Task: estimate the r²SCAN result for a-Al–Hf–O (26 at.% Al, 11.7 at.% Hf and 62.3 at.% O) (remark: a learned potential made the glass).
Answer: static dielectric constant 12.567

Task: estimate the r²SCAN result for a-BCN (atomic ratio B:C:N = 75:9:16, density 2.434 g/cm³) (remark: a learned potential made the glass).
Answer: static dielectric constant 13.122

Q: What does r²SCAN give for a-Zr–Hf–Al–O–N (18 at.% Zr, 12.6 at.% Hf, 5.4 at.% Al, 53.8 at.% O and 10.2 at.% N) (remark: a learned potential made the glass)?
A: The static dielectric constant is 21.973.

Q: What does r²SCAN give for a-Sn–In–O (27 at.% Sn, 7.6 at.% In and 65.4 at.% O) (remark: a learned potential made the glass)?
A: The static dielectric constant is 15.167.

Q: What does r²SCAN give for a-GeSiSe (atomic ratio Ge:Si:Se = 34:31:35) (remark: a learned potential made the glass)?
A: The static dielectric constant is 14.566.

Q: What does r²SCAN give for amorphous Si68Ca25Zr7 oxynitride with 5% N (remark: a learned potential made the glass)?
A: The static dielectric constant is 6.925.

Task: estimate the r²SCAN result for a-Ti–W–Nb–La–O (8.8 at.% Ti, 8.2 at.% W, 7.3 at.% Nb, 6.1 at.% La and 69.6 at.% O) (remark: a learned potential made the glass).
Answer: static dielectric constant 18.712

Q: What does r²SCAN give for amorphous Al65Si35 oxynitride with 37% N (remark: a learned potential made the glass)?
A: The static dielectric constant is 8.704.

Task: estimate the r²SCAN result for a-Si–Al–Ba–O (27.8 at.% Si, 3.9 at.% Al, 3.5 at.% Ba and 64.9 at.% O) (remark: a learned potential made the glass).
Answer: static dielectric constant 5.279

Task: estimate the r²SCAN result for a-Ti–Te–O (11.7 at.% Ti, 21.7 at.% Te and 66.7 at.% O) (remark: a learned potential made the glass).
Answer: static dielectric constant 27.756

Task: estimate the r²SCAN result for a-Si–La–O–N (29.4 at.% Si, 7.4 at.% La, 50 at.% O and 13.3 at.% N) (remark: a learned potential made the glass).
Answer: static dielectric constant 8.401

Q: What does r²SCAN give for amorphous Si61Sr16Al13Ca10 oxide (remark: a learned potential made the glass)?
A: The static dielectric constant is 7.367.

Q: What does r²SCAN give for a-In–Zn–Ga–O (22 at.% In, 16 at.% Zn, 5.2 at.% Ga and 56.8 at.% O) (remark: a learned potential made the glass)?
A: The static dielectric constant is 15.714.

Task: estimate the r²SCAN result for a-Ta–Al–Bi–Ti–O (17.5 at.% Ta, 9.4 at.% Al, 2.9 at.% Bi, 2.6 at.% Ti and 67.5 at.% O) (remark: a learned potential made the glass).
Answer: static dielectric constant 15.580

Q: What does r²SCAN give for a-Zn–Ge–Ga–O (28.4 at.% Zn, 10 at.% Ge, 5.2 at.% Ga and 56.3 at.% O) (remark: a learned potential made the glass)?
A: The static dielectric constant is 10.827.

Q: What does r²SCAN give for a-In–Si–O (34.8 at.% In, 4.3 at.% Si and 60.9 at.% O) (remark: a learned potential made the glass)?
A: The static dielectric constant is 14.919.